DFT results

SevenNet-l3i5 (machine-learned potential) run on cubic perovskite CaHfO3, P = 8 GPa finished: mean atomic volume = 13.2 Å3/atom
DFT-PBEsol run on Zn3P2 (Pn-3m, #224) finished: near-Fermi-level density of states (DOS, window half-width ≈ 0.2 eV) = 0.124 states/eV per atom
DFT-PBE run on B2AsSb (P-4m2) (remark: without LO-TO splitting) finished: ω_max(Γ) = 657 cm⁻¹
DFT-PBE run on In2SSeTe, free-standing 2D crystal finished: near-Fermi-level density of states (DOS, window half-width ≈ 0.2 eV) = 0.243 states/eV per atom
r2SCAN+D4 run on rock-salt NaBr (Fm-3m), +4.5% biaxial strain in the (001) plane (remark: doubtful) finished: softest optical mode frequency at q = 0 (negative if unstable) = 144.4 cm⁻¹
SevenNet-0 (machine-learned potential) run on ordered Hg0.5Zn0.5S0.5Te0.5 (P3m1, #156), P = 4.5 GPa (remark: without LO-TO splitting) finished: ω_max(Γ) = 278 cm⁻¹
MACE-MPA-0 (machine-learned potential) run on SbPbAsO6 (P312, #149) finished: mean atomic volume = 14.3 Å3/atom
DFT-PBEsol run on SrMn2As2 (P-3m1, #164), non-spin-polarized (remark: doubtful) finished: lattice constant c = 7.403 angstrom